At the r2SCAN level, a (10-10) film of AlSiO3 (about 8 Å thick (on the ordered crystal's own axes), with Te for the outermost O) shows a conduction band minimum below the vacuum level of 2.79 eV. According to LDA, a sheet of ordered InTe0.5Se0.5 (Cm, monoclinic) (4 ML) (remark: doubtful) has a conduction band minimum below the vacuum level of 4.42 eV. According to r2SCAN, the (11-20) surface of CsLaSTe (R3m) (6.7 Å film) has a conduction band minimum below the vacuum level of 2.20 eV. According to BLYP, the yttrium niobate(010) surface (P2/c, monoclinic) (thickness t = 5.4 Å) has a conduction band minimum below the vacuum level of 2.73 eV. At the PBEsol level, the (11-20) surface of MgHg3Te4 (R3m) (6.9 Å film) shows a conduction band minimum below the vacuum level of 4.01 eV. According to HSE06, the (001) surface of LaTaO4 (I41/a) (5.7 Å film) has a conduction band minimum below the vacuum level of 1.69 eV. At the LDA level, the MgPb4S4Se(100) surface (Imm2, orthorhombic) (thickness t = 8.1 Å) shows a conduction band minimum below the vacuum level of 3.34 eV. At the MGGAC level, a sheet of S5TeZr3 (P31m, trigonal) (3 ML) shows a conduction band minimum below the vacuum level of 5.35 eV. At the HSE06 level, the AlBiO3(100) surface (Pnma, orthorhombic) (thickness t = 10.8 Å) shows a conduction band minimum below the vacuum level of 2.68 eV. At the r2SCAN+D3(BJ) level, the (010) surface of ScO2 (C2/m) (5.0 Å film) shows a conduction band minimum below the vacuum level of 1.66 eV. At the r2SCAN+D3(BJ) level, a sheet of Hf3S2Se6Ti (C2, monoclinic) (2 ML) shows a conduction band minimum below the vacuum level of 5.34 eV. At the optB88-vdW level, the AgSe2Y(11-20) surface (P-3m1, trigonal) (thickness t = 16.1 Å) shows a conduction band minimum below the vacuum level of 3.90 eV. According to HISS, the CuO6Y3(110) surface (P-1, triclinic) (thickness t = 5.8 Å) has a conduction band minimum below the vacuum level of 4.05 eV. At the PBEsol level, the GaInTe3(001) surface (P2_1/c, monoclinic) (thickness t = 11.0 Å) shows a conduction band minimum below the vacuum level of 4.30 eV. At the TASK level, a (11-20) film of RbS2Sc (approximately 10 Å thick, with Cs on the outermost Rb sites) shows a conduction band minimum below the vacuum level of 1.42 eV. According to GAM, the silver gallium sulfide(010) surface (Pna2_1, orthorhombic) (thickness t = 7.9 Å) has a conduction band minimum below the vacuum level of 3.93 eV. At the PBEsol level, the wurtzite-derived zinc titanium nitride(010) surface (thickness t = 13.0 Å) shows a conduction band minimum below the vacuum level of 2.67 eV. At the HSE06 level, the B-tantalum pentoxide(001) surface (C2/c, monoclinic) (thickness t = 8.0 Å) shows a conduction band minimum below the vacuum level of 4.97 eV. When Ta2O5 (phase not stated) is measured, the electron affinity is 3.3 eV. At the HSEsol level, the SSeTeZn3(100) surface (Imm2, orthorhombic) (thickness t = 6.0 Å) shows a conduction band minimum below the vacuum level of 3.46 eV. According to r2SCAN, the ordered Ga0.4Al0.6Sb(100) surface (I-4m2, tetragonal) (thickness t = 6.5 Å) has a conduction band minimum below the vacuum level of 4.75 eV. At the r2SCAN level, the ordered Mg0.5Cd0.5S(010) surface (Cm, monoclinic) (thickness t = 6.1 Å) shows a conduction band minimum below the vacuum level of 3.41 eV. According to TM, the (100) surface of SrSeO3 (Pnma) (6.2 Å film) (remark: doubtful: the run may have ended in a false, metastable or unconverged electronic or spin state) has a conduction band minimum below the vacuum level of 2.11 eV. At the sX-LDA level, the ordered Sc0.5Ga0.5N(10-10) surface (R-3m, rhombohedral) (thickness t = 4.5 Å) shows a conduction band minimum below the vacuum level of 2.98 eV. At the r2SCAN+D3(BJ)-ATM level, a sheet of copper(III) fluoride shows a conduction band minimum below the vacuum level of 8.40 eV. According to HSE06, the F6KMnV(11-20) surface (P312, trigonal) (thickness t = 5.5 Å) has a conduction band minimum below the vacuum level of 2.11 eV. At the BEEF-vdW level, the neutral V_S defect (site 2 of 4) in a sheet of scandium thiophosphate (simulation box of 36 atoms) (remark: doubtful) shows a conduction band minimum below the vacuum level of 4.77 eV. At the HSE06 level, a (001) film of CsAuTe (about 14 Å thick, with K for the outermost Cs) shows a conduction band minimum below the vacuum level of 2.69 eV. At the rVV10 level, a sheet of In2PbF4 (I4/mmm) (2 layers) shows a conduction band minimum below the vacuum level of 3.34 eV. At the HSE06+D3 level, a sheet of Hf3S4SeTe (Cm, monoclinic) (2 ML) shows a conduction band minimum below the vacuum level of 4.80 eV. According to PBEsol, the BaBiHgNa(110) surface (F-43m, cubic) (thickness t = 11.3 Å) has a conduction band minimum below the vacuum level of 2.55 eV. According to LDA, the HgC4N2H4Br2(100) surface (C2/m, monoclinic) (thickness t = 6.0 Å) has a conduction band minimum below the vacuum level of 4.23 eV. At the TM level, Te substituting for Se in a sheet of ScAgP2Se6 (1 in 18) shows a conduction band minimum below the vacuum level of 3.98 eV.